Simulation summary

cubic perovskite MgTiO3 by GGA-PBEsol -> calculated smallest direct gap 2.217 eV; vs observed: MgTiO3 (R-3): band gap = 3.7 eV (298 K)